Relaxed structures from a DFT study of Cu substituting for Si at the Σ9 (221)[1-10] symmetric tilt grain boundary in fluorite CoSi2

They can include metastable forms and reference structures, such as a clean host or a free molecule. Learned potentials proposed many of the starting structures, and made any amorphous part.

A slab (Co84CuSi167), relaxed in r2SCAN with the first 42 atoms held:
252
Lattice="11.276 0 0 0 11.276 0 0 0 37.57" pbc="T T F"
Si 0.838 6.887 16.794
Si 4.597 6.887 16.794
Si 8.356 6.887 16.794
Si 2.748 1.218 16.913
Si 6.507 1.218 16.913
Si 10.266 1.218 16.913
Co 0.875 2.453 17.428
Co 4.633 2.453 17.428
Co 8.392 2.453 17.428
Si 2.754 3.601 17.701
Si 6.513 3.601 17.701
Si 10.271 3.601 17.701
Si 0.875 9.292 17.97
Si 4.634 9.292 17.97
Si 8.392 9.292 17.97
Co 2.731 10.625 18.199
Co 6.49 10.625 18.199
Co 10.249 10.625 18.199
Si 0.838 0.519 18.541
Si 4.596 0.519 18.541
Si 8.355 0.519 18.541
Si 1.045 6.157 19.025
Si 4.804 6.157 19.025
Si 8.562 6.157 19.025
Co 2.91 4.987 19.367
Co 6.669 4.987 19.367
Co 10.427 4.987 19.367
Si 1.008 3.654 19.596
Si 4.766 3.654 19.596
Si 8.525 3.654 19.596
Si 2.888 9.239 19.865
Si 6.646 9.239 19.865
Si 10.405 9.239 19.865
Co 1.008 8.091 20.138
Co 4.767 8.091 20.138
Co 8.525 8.091 20.138
Si 2.893 6.856 20.653
Si 6.652 6.856 20.653
Si 10.41 6.856 20.653
Si 1.044 1.249 20.772
Si 4.803 1.249 20.772
Si 8.562 1.249 20.772
Si 2.747 5.025 6.491
Si 6.506 5.025 6.491
Si 10.265 5.025 6.491
Co 0.867 6.329 6.803
Co 4.626 6.329 6.803
Co 8.385 6.329 6.803
Si 2.747 7.516 7.316
Si 6.506 7.516 7.316
Si 10.264 7.516 7.316
Si 0.867 1.933 7.374
Si 4.626 1.933 7.374
Si 8.384 1.933 7.374
Co 2.746 3.151 7.701
Co 6.504 3.151 7.702
Co 10.263 3.151 7.701
Si 0.866 4.427 8.098
Si 4.625 4.427 8.098
Si 8.384 4.427 8.098
Si 2.746 10.047 8.156
Si 6.504 10.047 8.156
Si 10.263 10.046 8.156
Co 0.866 11.25 8.526
Co 4.625 11.25 8.526
Co 8.383 11.25 8.527
Si 2.745 1.252 8.993
Si 6.504 1.252 8.993
Si 10.263 1.252 8.993
Si 0.868 6.91 9.007
Si 4.627 6.91 9.007
Si 8.386 6.91 9.007
Co 2.747 8.149 9.486
Co 6.506 8.149 9.487
Co 10.265 8.149 9.487
Si 2.745 3.779 9.894
Si 6.504 3.779 9.894
Si 10.263 3.779 9.894
Si 0.867 9.4 9.897
Si 4.625 9.4 9.897
Si 8.384 9.4 9.897
Co 0.865 5.033 10.329
Co 4.624 5.033 10.329
Co 8.383 5.033 10.329
Si 0.863 0.621 10.74
Si 4.622 0.621 10.741
Si 8.381 0.621 10.741
Si 2.743 6.265 10.802
Si 6.502 6.265 10.802
Si 10.261 6.265 10.802
Co 2.742 1.881 11.198
Co 6.5 1.881 11.198
Co 10.259 1.881 11.198
Si 0.861 3.138 11.652
Si 4.62 3.138 11.652
Si 8.378 3.138 11.652
Si 2.74 8.771 11.697
Si 6.499 8.771 11.697
Si 10.258 8.771 11.698
Co 0.862 10.03 12.105
Co 4.62 10.03 12.105
Co 8.379 10.03 12.105
Si 2.741 0.002 12.517
Si 6.499 0.002 12.517
Si 10.258 0.002 12.517
Si 0.86 5.642 12.553
Si 4.619 5.642 12.553
Si 8.377 5.642 12.553
Co 2.738 6.888 13.025
Co 6.497 6.888 13.025
Co 10.256 6.888 13.025
Si 2.738 2.52 13.41
Si 6.497 2.52 13.41
Si 10.255 2.52 13.41
Si 0.857 8.156 13.439
Si 4.616 8.156 13.439
Si 8.374 8.156 13.439
Co 0.856 3.773 13.885
Co 4.615 3.773 13.885
Co 8.374 3.772 13.886
Si 0.859 10.638 14.316
Si 4.617 10.638 14.316
Si 8.376 10.638 14.316
Si 2.734 5.018 14.364
Si 6.493 5.018 14.365
Si 10.251 5.018 14.365
Co 2.738 0.628 14.716
Co 6.496 0.627 14.717
Co 10.255 0.627 14.717
Si 0.858 1.862 15.167
Si 4.616 1.862 15.166
Si 8.375 1.861 15.167
Si 2.727 7.504 15.214
Si 6.485 7.504 15.214
Si 10.244 7.503 15.214
Co 0.852 8.763 15.686
Co 4.61 8.763 15.686
Co 8.369 8.763 15.686
Si 2.732 10.016 16.049
Si 6.491 10.016 16.049
Si 10.25 10.016 16.049
Si 0.854 4.34 16.059
Si 4.613 4.34 16.059
Si 8.372 4.339 16.06
Co 2.722 5.629 16.665
Co 6.481 5.629 16.668
Co 10.239 5.629 16.668
Co 2.922 11.268 20.879
Co 6.679 11.266 20.903
Co 10.438 11.265 20.905
Si 2.908 4.375 21.517
Si 6.674 4.382 21.52
Si 10.421 4.383 21.52
Si 1.031 9.976 21.51
Si 4.79 9.976 21.509
Si 8.549 9.977 21.511
Co 1.023 3.13 21.875
Co 4.801 3.13 21.874
Co 8.55 3.122 21.887
Si 2.918 1.874 22.321
Si 6.679 1.863 22.362
Si 10.434 1.862 22.363
Si 1.028 7.504 22.401
Si 4.785 7.503 22.401
Si 8.544 7.502 22.402
Co 2.907 6.262 22.84
Co 6.665 6.27 22.853
Co 10.427 6.271 22.854
Si 8.547 5.006 23.244
Si 2.914 10.66 23.182
Si 6.675 10.655 23.203
Si 10.428 10.655 23.204
Si 1.028 4.999 23.259
Si 4.791 4.999 23.258
Co 1.037 9.416 23.696
Co 4.793 9.415 23.693
Co 8.552 9.411 23.689
Si 1.034 2.52 24.117
Si 4.798 2.519 24.116
Si 8.554 2.518 24.136
Si 2.915 8.146 24.147
Si 6.676 8.156 24.167
Si 10.428 8.157 24.168
Co 2.916 1.265 24.483
Co 6.67 1.239 24.562
Co 10.439 1.238 24.564
Si 1.043 0.004 25.021
Si 4.792 0.004 25.019
Si 2.915 5.615 25.03
Si 8.555 11.272 25.028
Si 6.665 5.658 25.06
Si 10.443 5.659 25.061
Co 1.039 4.375 25.475
Co 4.794 4.375 25.473
Co 8.556 4.415 25.451
Si 2.918 3.118 25.893
Si 6.687 3.144 25.861
Si 10.424 3.143 25.862
Si 1.037 8.778 25.919
Si 4.798 8.777 25.916
Si 8.556 8.785 25.916
Co 2.919 7.471 26.345
Co 6.671 7.547 26.396
Co 10.443 7.547 26.398
Si 2.919 0.657 26.619
Si 6.679 0.629 26.787
Si 10.436 0.63 26.789
Si 1.036 6.254 26.815
Si 4.803 6.254 26.814
Si 8.557 6.28 26.827
Co 1.104 10.681 27.292
Co 4.738 10.681 27.289
Co 8.559 10.66 27.27
Si 2.922 9.307 27.566
Si 1.066 3.774 27.689
Si 4.774 3.773 27.687
Si 8.557 3.82 27.664
Si 6.666 9.423 27.72
Si 10.454 9.423 27.721
Co 2.922 2.391 28.097
Co 6.72 2.56 28.066
Co 10.398 2.562 28.068
Si 8.56 1.298 28.544
Si 0.925 1.362 28.499
Si 4.919 1.36 28.499
Si 2.922 6.927 28.596
Si 6.679 6.906 28.601
Si 10.438 6.906 28.602
Co 1.071 5.636 29.028
Co 4.772 5.635 29.026
Cu 2.921 0.029 29.106
Co 8.559 5.644 29.057
Si 2.922 4.348 29.449
Si 6.669 4.431 29.398
Si 10.451 4.433 29.4
Si 0.938 10.023 29.535
Si 4.906 10.023 29.531
Si 8.56 10.086 29.503
Co 2.922 8.907 29.791
Co 6.713 8.789 29.949
Co 10.406 8.79 29.95
Si 1.053 7.569 30.166
Si 4.793 7.567 30.166
Si 6.649 1.924 30.298
Si 10.471 1.923 30.298
Si 8.561 7.539 30.262
Si 2.922 2.168 30.524
Co 4.763 0.748 30.618
Co 1.081 0.75 30.619
Co 8.559 0.758 30.731
Si 6.691 10.796 31.05
Si 10.428 10.796 31.052

A slab (Co84CuSi167), relaxed in r2SCAN with the first 42 atoms held:
252
Lattice="11.276 0 0 0 11.276 0 0 0 37.57" pbc="T T F"
Si 0.838 6.887 16.794
Si 4.597 6.887 16.794
Si 8.356 6.887 16.794
Si 2.748 1.218 16.913
Si 6.507 1.218 16.913
Si 10.266 1.218 16.913
Co 0.875 2.453 17.428
Co 4.633 2.453 17.428
Co 8.392 2.453 17.428
Si 2.754 3.601 17.701
Si 6.513 3.601 17.701
Si 10.271 3.601 17.701
Si 0.875 9.292 17.97
Si 4.634 9.292 17.97
Si 8.392 9.292 17.97
Co 2.731 10.625 18.199
Co 6.49 10.625 18.199
Co 10.249 10.625 18.199
Si 0.838 0.519 18.541
Si 4.596 0.519 18.541
Si 8.355 0.519 18.541
Si 1.045 6.157 19.025
Si 4.804 6.157 19.025
Si 8.562 6.157 19.025
Co 2.91 4.987 19.367
Co 6.669 4.987 19.367
Co 10.427 4.987 19.367
Si 1.008 3.654 19.596
Si 4.766 3.654 19.596
Si 8.525 3.654 19.596
Si 2.888 9.239 19.865
Si 6.646 9.239 19.865
Si 10.405 9.239 19.865
Co 1.008 8.091 20.138
Co 4.767 8.091 20.138
Co 8.525 8.091 20.138
Si 2.893 6.856 20.653
Si 6.652 6.856 20.653
Si 10.41 6.856 20.653
Si 1.044 1.249 20.772
Si 4.803 1.249 20.772
Si 8.562 1.249 20.772
Si 2.747 5.025 6.492
Si 6.506 5.025 6.492
Si 10.264 5.025 6.492
Co 0.867 6.329 6.804
Co 4.626 6.329 6.804
Co 8.384 6.329 6.804
Si 2.747 7.516 7.317
Si 6.506 7.516 7.317
Si 10.264 7.516 7.317
Si 0.867 1.933 7.375
Si 4.626 1.933 7.375
Si 8.384 1.933 7.375
Co 2.746 3.151 7.703
Co 6.504 3.151 7.702
Co 10.263 3.151 7.703
Si 0.866 4.426 8.098
Si 4.625 4.426 8.098
Si 8.384 4.426 8.098
Si 2.746 10.046 8.157
Si 6.504 10.046 8.156
Si 10.263 10.046 8.156
Co 0.866 11.249 8.527
Co 4.624 11.249 8.527
Co 8.383 11.249 8.527
Si 2.745 1.251 8.994
Si 6.504 1.251 8.994
Si 10.263 1.251 8.994
Si 0.868 6.909 9.007
Si 4.627 6.909 9.007
Si 8.386 6.909 9.007
Co 2.747 8.149 9.488
Co 6.506 8.149 9.488
Co 10.265 8.148 9.488
Si 2.745 3.778 9.895
Si 6.504 3.778 9.895
Si 10.262 3.778 9.895
Si 0.867 9.399 9.898
Si 4.625 9.399 9.898
Si 8.384 9.399 9.898
Co 0.865 5.032 10.33
Co 4.624 5.032 10.33
Co 8.382 5.032 10.33
Si 0.863 0.621 10.741
Si 4.622 0.621 10.741
Si 8.381 0.621 10.741
Si 2.743 6.265 10.803
Si 6.502 6.265 10.803
Si 10.261 6.265 10.803
Co 2.741 1.881 11.199
Co 6.5 1.881 11.198
Co 10.259 1.881 11.198
Si 0.861 3.138 11.652
Si 4.62 3.138 11.652
Si 8.378 3.138 11.652
Si 2.74 8.77 11.698
Si 6.499 8.77 11.698
Si 10.258 8.77 11.698
Co 0.861 10.029 12.106
Co 4.62 10.029 12.106
Co 8.379 10.029 12.106
Si 2.74 0.002 12.517
Si 6.499 0.002 12.517
Si 10.258 0.002 12.517
Si 0.86 5.642 12.554
Si 4.619 5.642 12.554
Si 8.377 5.642 12.554
Co 2.738 6.887 13.026
Co 6.497 6.887 13.026
Co 10.255 6.887 13.026
Si 2.738 2.519 13.411
Si 6.496 2.52 13.411
Si 10.255 2.52 13.411
Si 0.857 8.155 13.44
Si 4.616 8.155 13.44
Si 8.374 8.155 13.44
Co 0.856 3.772 13.886
Co 4.615 3.772 13.886
Co 8.374 3.772 13.886
Si 0.859 10.638 14.316
Si 4.617 10.638 14.316
Si 8.376 10.638 14.316
Si 2.734 5.018 14.365
Si 6.492 5.018 14.365
Si 10.251 5.018 14.365
Co 2.738 0.627 14.717
Co 6.497 0.627 14.717
Co 10.255 0.627 14.717
Si 0.858 1.861 15.167
Si 4.616 1.861 15.167
Si 8.375 1.861 15.167
Si 2.726 7.504 15.214
Si 6.485 7.504 15.215
Si 10.244 7.504 15.214
Co 0.851 8.763 15.686
Co 4.61 8.763 15.686
Co 8.369 8.763 15.686
Si 2.732 10.016 16.049
Si 6.491 10.016 16.049
Si 10.249 10.016 16.049
Si 0.854 4.34 16.06
Si 4.613 4.34 16.06
Si 8.372 4.34 16.06
Co 2.722 5.629 16.667
Co 6.48 5.63 16.668
Co 10.24 5.63 16.669
Co 2.921 11.266 20.902
Co 6.68 11.266 20.899
Co 10.438 11.266 20.9
Si 2.909 4.379 21.516
Si 6.667 4.377 21.516
Si 10.429 4.377 21.516
Si 1.032 9.976 21.509
Si 4.789 9.976 21.509
Si 8.548 9.976 21.507
Co 1.034 3.124 21.88
Co 4.791 3.124 21.88
Co 8.55 3.125 21.88
Si 6.677 1.864 22.349
Si 10.434 1.864 22.349
Si 2.918 1.862 22.356
Si 1.026 7.499 22.396
Si 4.786 7.498 22.396
Si 8.544 7.496 22.398
Co 6.665 6.264 22.848
Co 10.425 6.264 22.849
Co 2.906 6.269 22.85
Si 1.03 4.999 23.247
Si 4.787 4.999 23.246
Si 8.546 5 23.246
Si 6.671 10.648 23.199
Si 10.431 10.649 23.2
Si 2.913 10.654 23.204
Co 1.035 9.406 23.687
Co 4.792 9.405 23.686
Co 8.552 9.404 23.682
Si 1.034 2.51 24.123
Si 4.796 2.509 24.122
Si 8.553 2.511 24.123
Si 2.913 8.157 24.159
Si 6.672 8.154 24.157
Si 10.43 8.154 24.158
Co 6.675 1.241 24.533
Co 10.432 1.242 24.535
Co 2.915 1.247 24.551
Si 1.038 0.005 25.014
Si 4.793 0.005 25.013
Si 2.914 5.639 25.047
Si 6.673 5.636 25.046
Si 10.431 5.637 25.046
Si 8.554 11.273 25.012
Co 1.04 4.387 25.454
Co 4.79 4.385 25.452
Co 8.554 4.392 25.457
Si 2.916 3.131 25.863
Si 6.674 3.131 25.856
Si 10.436 3.131 25.858
Si 1.036 8.775 25.923
Si 4.796 8.774 25.922
Si 8.554 8.765 25.913
Co 2.917 7.513 26.38
Co 6.673 7.51 26.373
Co 10.438 7.51 26.375
Si 6.682 0.609 26.753
Si 10.43 0.609 26.754
Si 2.918 0.658 26.791
Si 1.039 6.255 26.808
Si 4.796 6.255 26.806
Si 8.556 6.253 26.823
Co 8.557 10.649 27.239
Co 1.046 10.673 27.24
Co 4.793 10.672 27.239
Si 1.004 3.745 27.666
Si 4.837 3.744 27.664
Si 8.557 3.757 27.668
Si 2.92 9.421 27.661
Si 6.672 9.407 27.669
Si 10.444 9.408 27.67
Co 6.7 2.482 28.041
Co 10.417 2.482 28.042
Co 2.921 2.556 28.088
Si 1.034 1.284 28.553
Si 4.808 1.283 28.553
Si 8.558 1.252 28.567
Si 2.917 6.864 28.615
Si 6.669 6.868 28.581
Si 10.442 6.868 28.583
Co 1.026 5.615 29.005
Co 4.807 5.614 29.001
Co 8.555 5.607 29.033
Si 6.68 4.381 29.42
Si 10.431 4.381 29.422
Si 1.035 10.078 29.474
Si 4.803 10.078 29.474
Si 8.557 10.063 29.477
Cu 2.919 4.312 29.634
Co 2.918 8.827 29.847
Co 6.676 8.784 29.86
Co 10.437 8.785 29.861
Si 6.69 1.919 30.24
Si 10.426 1.918 30.241
Si 1.045 7.587 30.163
Si 4.792 7.585 30.162
Si 8.556 7.569 30.181
Si 2.919 1.883 30.25
Co 1.02 0.704 30.753
Co 4.819 0.705 30.753
Co 8.557 0.696 30.773
Si 2.92 10.716 31.062
Si 6.688 10.671 31.069
Si 10.426 10.672 31.069

A slab (Co84CuSi167), relaxed in r2SCAN with the first 42 atoms held:
252
Lattice="11.276 0 0 0 11.276 0 0 0 37.57" pbc="T T F"
Si 0.838 6.887 16.794
Si 4.597 6.887 16.794
Si 8.356 6.887 16.794
Si 2.748 1.218 16.913
Si 6.507 1.218 16.913
Si 10.266 1.218 16.913
Co 0.875 2.453 17.428
Co 4.633 2.453 17.428
Co 8.392 2.453 17.428
Si 2.754 3.601 17.701
Si 6.513 3.601 17.701
Si 10.271 3.601 17.701
Si 0.875 9.292 17.97
Si 4.634 9.292 17.97
Si 8.392 9.292 17.97
Co 2.731 10.625 18.199
Co 6.49 10.625 18.199
Co 10.249 10.625 18.199
Si 0.838 0.519 18.541
Si 4.596 0.519 18.541
Si 8.355 0.519 18.541
Si 1.045 6.157 19.025
Si 4.804 6.157 19.025
Si 8.562 6.157 19.025
Co 2.91 4.987 19.367
Co 6.669 4.987 19.367
Co 10.427 4.987 19.367
Si 1.008 3.654 19.596
Si 4.766 3.654 19.596
Si 8.525 3.654 19.596
Si 2.888 9.239 19.865
Si 6.646 9.239 19.865
Si 10.405 9.239 19.865
Co 1.008 8.091 20.138
Co 4.767 8.091 20.138
Co 8.525 8.091 20.138
Si 2.893 6.856 20.653
Si 6.652 6.856 20.653
Si 10.41 6.856 20.653
Si 1.044 1.249 20.772
Si 4.803 1.249 20.772
Si 8.562 1.249 20.772
Si 2.747 5.028 6.491
Si 6.506 5.028 6.491
Si 10.264 5.028 6.491
Co 0.867 6.332 6.803
Co 4.626 6.331 6.803
Co 8.384 6.332 6.803
Si 2.747 7.518 7.316
Si 6.505 7.519 7.316
Si 10.264 7.519 7.316
Si 0.867 1.935 7.374
Si 4.625 1.935 7.374
Si 8.384 1.935 7.374
Co 2.745 3.153 7.702
Co 6.504 3.153 7.702
Co 10.263 3.153 7.702
Si 0.866 4.429 8.098
Si 4.625 4.429 8.098
Si 8.383 4.429 8.098
Si 2.745 10.049 8.156
Si 6.504 10.049 8.156
Si 10.263 10.049 8.156
Co 0.866 11.252 8.527
Co 4.624 11.252 8.527
Co 8.383 11.252 8.527
Si 2.745 1.254 8.993
Si 6.504 1.254 8.993
Si 10.262 1.254 8.993
Si 0.868 6.912 9.007
Si 4.627 6.912 9.007
Si 8.385 6.912 9.007
Co 2.747 8.151 9.487
Co 6.506 8.151 9.487
Co 10.264 8.151 9.487
Si 2.745 3.781 9.894
Si 6.504 3.781 9.894
Si 10.262 3.781 9.894
Si 0.866 9.402 9.897
Si 4.625 9.402 9.897
Si 8.384 9.402 9.897
Co 0.865 5.034 10.329
Co 4.624 5.034 10.329
Co 8.382 5.034 10.329
Si 0.863 0.623 10.741
Si 4.622 0.623 10.741
Si 8.38 0.623 10.741
Si 2.743 6.267 10.802
Si 6.502 6.267 10.802
Si 10.26 6.267 10.802
Co 2.741 1.883 11.198
Co 6.5 1.883 11.198
Co 10.259 1.883 11.198
Si 0.861 3.14 11.652
Si 4.62 3.14 11.652
Si 8.378 3.14 11.652
Si 2.74 8.772 11.698
Si 6.499 8.772 11.698
Si 10.257 8.772 11.698
Co 0.861 10.031 12.105
Co 4.62 10.031 12.105
Co 8.379 10.031 12.105
Si 2.74 0.004 12.517
Si 6.499 0.004 12.517
Si 10.258 0.004 12.517
Si 0.86 5.644 12.553
Si 4.618 5.644 12.553
Si 8.377 5.644 12.553
Co 2.738 6.889 13.025
Co 6.497 6.889 13.026
Co 10.255 6.889 13.025
Si 2.738 2.521 13.41
Si 6.496 2.521 13.41
Si 10.255 2.521 13.41
Si 0.857 8.157 13.439
Si 4.615 8.157 13.439
Si 8.374 8.157 13.439
Co 0.856 3.774 13.886
Co 4.615 3.774 13.886
Co 8.374 3.774 13.886
Si 0.859 10.639 14.316
Si 4.617 10.639 14.316
Si 8.376 10.639 14.316
Si 2.734 5.019 14.365
Si 6.492 5.019 14.365
Si 10.251 5.019 14.365
Co 2.738 0.628 14.717
Co 6.497 0.628 14.717
Co 10.255 0.628 14.717
Si 0.858 1.863 15.166
Si 4.616 1.862 15.166
Si 8.375 1.862 15.166
Si 2.727 7.504 15.214
Si 6.485 7.504 15.215
Si 10.244 7.504 15.214
Co 0.851 8.763 15.686
Co 4.61 8.763 15.686
Co 8.369 8.763 15.686
Si 2.732 10.017 16.048
Si 6.491 10.017 16.049
Si 10.25 10.017 16.049
Si 0.854 4.34 16.06
Si 4.613 4.34 16.06
Si 8.372 4.34 16.06
Co 2.722 5.629 16.667
Co 6.481 5.63 16.668
Co 10.239 5.629 16.667
Co 2.921 11.267 20.896
Co 6.68 11.266 20.9
Co 10.438 11.266 20.901
Si 2.908 4.378 21.519
Si 6.667 4.379 21.517
Si 10.425 4.379 21.517
Si 1.032 9.976 21.509
Si 4.789 9.976 21.508
Si 8.548 9.977 21.508
Co 1.03 3.126 21.878
Co 4.792 3.126 21.878
Co 8.549 3.124 21.881
Si 2.917 1.865 22.353
Si 6.675 1.865 22.353
Si 10.435 1.865 22.353
Si 1.027 7.501 22.399
Si 4.783 7.501 22.399
Si 8.543 7.5 22.399
Co 2.906 6.266 22.849
Co 6.664 6.267 22.849
Co 10.424 6.267 22.849
Si 8.546 5.002 23.246
Si 2.912 10.658 23.201
Si 6.669 10.654 23.202
Si 10.431 10.654 23.202
Si 1.029 5 23.25
Si 4.786 5 23.25
Co 1.034 9.409 23.686
Co 4.792 9.409 23.685
Co 8.551 9.409 23.683
Si 1.037 2.518 24.123
Si 4.791 2.518 24.122
Si 8.552 2.515 24.126
Si 2.913 8.153 24.161
Si 6.671 8.156 24.158
Si 10.429 8.156 24.158
Co 6.67 1.245 24.543
Co 10.434 1.245 24.544
Co 2.914 1.252 24.541
Si 1.039 0.002 25.017
Si 4.79 0.002 25.016
Si 8.552 0.003 25.01
Si 2.913 5.641 25.049
Si 6.67 5.643 25.048
Si 10.432 5.643 25.048
Co 1.037 4.391 25.461
Co 4.791 4.391 25.46
Co 8.552 4.395 25.454
Si 2.915 3.13 25.883
Si 6.674 3.139 25.854
Si 10.432 3.139 25.854
Si 1.037 8.773 25.917
Si 4.793 8.773 25.916
Si 8.553 8.773 25.912
Co 2.916 7.518 26.381
Co 6.673 7.52 26.375
Co 10.435 7.521 26.375
Si 2.916 0.63 26.757
Si 6.672 0.624 26.766
Si 10.437 0.625 26.767
Si 1.038 6.258 26.821
Si 4.794 6.258 26.82
Si 8.554 6.259 26.819
Co 1.045 10.664 27.247
Co 4.79 10.663 27.247
Co 8.556 10.664 27.241
Si 1.047 3.766 27.67
Si 4.789 3.765 27.669
Si 8.555 3.773 27.659
Si 2.918 9.418 27.663
Si 6.671 9.418 27.668
Si 10.442 9.418 27.668
Co 2.919 2.495 28.091
Co 6.682 2.518 28.052
Co 10.431 2.519 28.053
Si 1.032 1.284 28.535
Si 4.807 1.284 28.534
Si 8.557 1.281 28.54
Si 2.917 6.897 28.589
Si 6.678 6.883 28.577
Si 10.432 6.883 28.578
Co 1.047 5.615 29.034
Co 4.787 5.615 29.033
Co 8.555 5.613 29.04
Si 2.918 4.386 29.439
Si 6.669 4.405 29.396
Si 10.442 4.407 29.395
Si 1.033 10.086 29.498
Si 4.803 10.086 29.497
Si 8.556 10.075 29.466
Co 2.917 8.802 29.852
Co 6.686 8.796 29.861
Co 10.425 8.797 29.861
Si 6.708 1.936 30.249
Si 10.404 1.935 30.249
Si 1.028 7.566 30.154
Si 4.809 7.565 30.154
Si 8.556 7.565 30.186
Si 2.919 1.93 30.317
Co 0.955 0.766 30.711
Co 4.881 0.764 30.71
Co 8.556 0.724 30.752
Si 6.708 10.716 31.028
Si 10.404 10.716 31.028
Cu 2.918 10.823 31.044
